| Formula | Space group | Case | Method | Remark | CBM depth below vacuum [eV] |
|---|---|---|---|---|---|
| Sn3CdO4 | Amm2 | two-dimensional crystal, 2 layers | DFT (LDA) | doubtful | 4.6 |